CsNiSbCl6 (space group P312)
functional: r2SCAN+U+rVV10 shifted to the HSE06 gap
no(589 nm): 1.91
index of refraction for c-polarized light (589 nm): 1.86

Ca7NbSi4O17F (space group Pc)
functional: r2SCAN shifted to the HSE06 gap
b-axis refractive index at 589 nm: 1.72
refractive index approximately perpendicular to (001) at a wavelength of 589 nm: 1.73
n (λ = 589 nm, E at 3° to a): 1.74

Ca2PbUO6 (space group R3)
functional: r2SCAN shifted to the HSE06 gap
no(589 nm): 2.17
index of refraction for c-polarized light (589 nm): 2.16

potassium nickel iridium chloride (KNiIrCl₆) (space group P312)
functional: r2SCAN+U+rVV10 shifted to the HSE06 gap
no(589 nm): 1.92
index of refraction for c-polarized light (589 nm): 1.85